1. C2 Cu1 In1 O6 (R3̄), +0.75% biaxial strain in the (0001) plane: GGA-PBE strain normal to the (0001) plane -0.852 %
2. scandium indium gallium oxide (Sc₂InGaO₆) (P3̄m1), +1% biaxial strain in the (0001) plane: GGA-PBEsol strain normal to the (0001) plane -0.659 %
3. Al1 B1 N1 P1 (P6̄m2), +2% biaxial strain in the (0001) plane: PBE+D3(BJ) strain normal to the (0001) plane -0.085 %
4. IrCo intermetallic (R3̄m), -2.4% biaxial strain in the (0001) plane: GGA-PBEsol strain normal to the (0001) plane 1.202 %
5. Hf5 S6 Se4 (P3m1), -2% biaxial strain in the (0001) plane: PBE+D3(BJ) strain normal to the (0001) plane 0.800 %
6. nickel niobium sulfide (NiNbS₄) (P6̄m2), +2.4% biaxial strain in the (0001) plane: PBE+D3(BJ) strain normal to the (0001) plane -0.406 %
7. V2SSe3 (P3m1), -1% biaxial strain in the (0001) plane: PBE+D3(BJ) strain normal to the (0001) plane 0.673 %
8. InBi3Te3 (R3m), +1% biaxial strain in the (0001) plane: PBE+D3(BJ) strain normal to the (0001) plane -1.152 %
9. YTaAg₂Cu₈ intermetallic (R3m), +1% biaxial strain in the (0001) plane: r²SCAN strain normal to the (0001) plane -0.786 %
10. ZrV2SSe5 (P3m1), -3.6% biaxial strain in the (0001) plane: PBE+D3(BJ) strain normal to the (0001) plane 2.871 %
11. WVS4 (P-3m1), -2% biaxial strain in the (0001) plane: PBE+D3(BJ) strain normal to the (0001) plane 0.757 %
12. tantalum tungsten selenide (TaWSe₄) (P3̄m1), -0.5% biaxial strain in the (0001) plane: r2SCAN+D3(BJ) strain normal to the (0001) plane 0.085 %
13. Cl1 N1 Pb1 Zn1 (P3m1), -1.5% biaxial strain in the (0001) plane: rev-vdW-DF2 strain normal to the (0001) plane 0.660 %
14. titanium tin selenide (TiSnSe₄) (P3̄m1), +1% biaxial strain in the (0001) plane: PBE+D3(BJ) strain normal to the (0001) plane -0.849 %
15. Mo3Ru6Co (P3m1), -2.25% biaxial strain in the (0001) plane: GGA-PBEsol strain normal to the (0001) plane 1.538 %
16. Ga1 In1 P1 Sb1 (P3m1), +1.2% biaxial strain in the (0001) plane: GGA-PBEsol strain normal to the (0001) plane -0.526 %
17. AuAg₃In intermetallic (R3m), +0.75% biaxial strain in the (0001) plane: r²SCAN strain normal to the (0001) plane -0.784 %
18. wurtzite CdSe (P63mc), +1.5% biaxial strain in the (0001) plane: GGA-PBEsol strain normal to the (0001) plane -1.363 %
19. S3 Se1 Sn1 W1 (P3m1), +2% biaxial strain in the (0001) plane: r2SCAN+D3(BJ) strain normal to the (0001) plane -0.790 %
20. Ga5AlN6 (P3m1), -0.5% biaxial strain in the (0001) plane: GGA-PBEsol strain normal to the (0001) plane 0.248 %
21. MgZn5O6 (P3m1), -2% biaxial strain in the (0001) plane: GGA-PBEsol strain normal to the (0001) plane 2.023 %
22. grattarolaite (Fe₃PO₇) (R3m), -1.5% biaxial strain in the (0001) plane: GGA-PBEsol (remark: not the ground state) strain normal to the (0001) plane 1.517 %
23. manganese iron germanide (MnFeGe) (P6₃/mmc), -1% biaxial strain in the (0001) plane: GGA-PBEsol strain normal to the (0001) plane 0.499 %
24. WNb3Se7Te (P3m1), +1.5% biaxial strain in the (0001) plane: r2SCAN+D3(BJ) strain normal to the (0001) plane -0.501 %
25. rhombohedral bismuth ferrite, -1.5% biaxial strain in the (0001) plane: GGA-PBEsol strain normal to the (0001) plane 1.400 %
26. titanium niobium aluminum carbide (TiNbAlC) (P6̄m2), -0.5% biaxial strain in the (0001) plane: GGA-PBEsol strain normal to the (0001) plane 0.323 %
27. B1 Hf1 N1 Ti1 (R3m), -0.5% biaxial strain in the (0001) plane: GGA-PBE strain normal to the (0001) plane 0.332 %
28. MnFe2 (P-3m1), -1.5% biaxial strain in the (0001) plane: DFT-LDA strain normal to the (0001) plane 0.780 %
29. SnGe3Br8 (P-6m2), -1.5% biaxial strain in the (0001) plane: rev-vdW-DF2 strain normal to the (0001) plane 0.331 %
30. ScYAl2O6 (P-3m1), -3% biaxial strain in the (0001) plane: GGA-PBE strain normal to the (0001) plane 3.052 %
31. tungsten disulfide (P6₃/mmc), +1.6% biaxial strain in the (0001) plane: PBE+D3(BJ) strain normal to the (0001) plane -0.507 %
32. AuAlTe2 (P3m1), -3.6% biaxial strain in the (0001) plane: GGA-PBEsol strain normal to the (0001) plane 3.180 %